First-principles data

When TlCrO3 (space group Pnma) is calculated with r2SCAN+U, the mean atomic volume is 11.1 Å^3/atom.

When sulvanite (Cu3VS4) is calculated with DFT (r2SCAN), the electronic dielectric permittivity ε_el (r2SCAN meta-GGA) is 6.84.

When AgAsO2 (space group P21) is calculated with DFT (r2SCAN), the density is 5.45 g/cc, the energy relative to competing phases is 60 meV atom⁻¹ and the atomization energy per atom is 3.73 eV per atom.

When Ga2GeBi2 (space group C2/m) is calculated with r2SCAN+rVV10, the formation energy is 0.17 eV per atom.

We ran r2SCAN+rVV10 on the (010) surface of BaTeS3 (space group Pnma) and found that its surface energy is 0.40 J m-2.

When Cs2AgF6(112) (space group I4/mmm) is calculated with DFT (r2SCAN), the surface energy is 0.15 J m-2.

We ran the RPA on the volume (on r2SCAN's orbitals) on Nb2Be17 (space group R-3m) and found that its volume in the random-phase approximation is 8.81 Å^3/atom.

We ran hybrid DFT (HSE06) on pyrochlore Lu2Mn2O7 and found that its theoretical band gap is 2.83 eV.

When CaFeO(AsO4) (space group P-1) is calculated with r2SCAN+U, the theoretical band gap is 2.38 eV.

When Ba2NbO3N (space group Cmcm) is calculated with DFT (r2SCAN), the mean atomic volume is 16.3 Å^3/atom.

We ran r2SCAN+U on Li5Fe3O8 (space group Cmc21) and found that its theoretical smallest valence-to-conduction band separation at the same k-point is 0.53 eV.

We ran DFT (r2SCAN) on PbHfS3 (space group Pnma) and found that its density is 6.59 g/cc, its energy relative to competing phases is -14 meV atom⁻¹ and its atomization energy per atom is 4.97 eV per atom. Experimentally, PbHfS3 (Pnma) has a density of 6.84 g/cm³ (orthorhombic, X-ray density).

We ran diffusion Monte Carlo on cohesion (with LDA's fixed nodes) on T2-MgAl2C2 and found that its E_coh (DMC) is 4.94 eV per atom.

When copper tantalum telluride (Cu3TaTe4) (space group P-43m) is calculated with DFT (r2SCAN), the mean atomic volume is 26.5 Å^3/atom.

When Sc3Ir4Zn (space group Im-3m) is calculated with DFT (r2SCAN), the density is 12.83 g/cc, the energy relative to competing phases is 14 meV atom⁻¹, the atomization energy per atom is 6.14 eV per atom and the DOS at E_F is 0.32 per eV per atom.

We ran r2SCAN+U linear response on Ba2Pb2CuFeO6 (space group Pnc2) (transition: Néel) and found that its Néel temperature in the mean-field approximation (linear response) is 563 K, its Curie-Weiss temperature from linear response is -516 K, its spin-wave bandwidth (linear response) is 62 meV and its spin-wave velocity (linear response) is 27.1 km/s.

We ran DFT (r2SCAN) on Nb2CS MAX phase (space group P63/mmc) and found that its density is 6.91 g/cc, its energy relative to competing phases is 17 meV atom⁻¹, its atomization energy per atom is 6.80 eV per atom and its DOS at E_F is 0.44 per eV per atom.

We ran DFT (r2SCAN) on FeCo6Ga5 (space group Cmmm) and found that its density is 9.01 g/cc, its energy relative to competing phases is 20 meV atom⁻¹, its atomization energy per atom is 4.12 eV per atom and its DOS at E_F is 0.31 per eV per atom.

When Cs2Li3Br5 (space group C2/m) is calculated with r2SCAN+rVV10, the density is 3.75 g/cc, the energy relative to competing phases is 7 meV atom⁻¹ and the atomization energy per atom is 3.24 eV per atom.

We ran hybrid DFT (HSE06) on CsLu2Cu3Se5 (space group Cmcm) and found that its theoretical band gap is 2.09 eV.

When MgGa2SnN4 (space group I-42m) is calculated with AFQMC on cohesion (against r2SCAN), the auxiliary-field quantum Monte Carlo correction to the cohesive energy is 0.08 eV per atom.

We ran DFT (r2SCAN) on Ca2AlCrO5(211) (space group Ima2) and found that its surface energy is 1.65 J m-2.

When NiMn2S4 (space group Fd-3m) is calculated with DFT (r2SCAN), the maximum magnetic moment on an individual atom is 3.57 Bohr magnetons, the magnetization is 0.59 T, the Fermi-level spin polarization magnitude is 100 % and the min(E_non-FM) − E_FM is 67 meV per magnetic atom.

When TiV2O7(100) (space group Pa-3) is calculated with DFT (r2SCAN), the surface energy is 0.39 J m-2.

We ran hybrid DFT (HSE06) on C2S4O6F4 (space group P21/c) and found that its theoretical smallest valence-to-conduction band separation at the same k-point is 4.60 eV.

We ran hybrid DFT (HSE06) on BeCdSi2P4 (space group I-4) and found that its theoretical smallest valence-to-conduction band separation at the same k-point is 2.07 eV.

We ran DFT (r2SCAN) on the (10-10) surface of NaNb6Se8 (space group P-3) and found that its surface energy is 0.69 J m-2.

We ran DFT (r2SCAN) on Cu2MnI4 (space group I-42m) and found that its shear modulus is 10 GPa and its E is 27 GPa.

When BaAg2O2 (space group P-3m1) is calculated with DFT (r2SCAN), the shear modulus is 27 GPa and the E is 73 GPa.

When Li3MnSbO6 (space group C2) is calculated with PBEsol+DMFT at 600 K, paramagnetic, the max. local √⟨m_z²⟩ (DMFT) is 3.19 Bohr magnetons, the max. long-lived local moment m_z (DMFT, PM phase) is 2.99 Bohr magnetons and the band gap of the paramagnetic state from DMFT is 2.7 eV.

We ran r2SCAN+U on NiAsO3(-121) (space group P1) and found that its surface energy is 0.85 J m-2.

We ran DFT (r2SCAN) on Ba2Rh3Sn5 (space group Ibam) and found that its compression modulus is 68 GPa.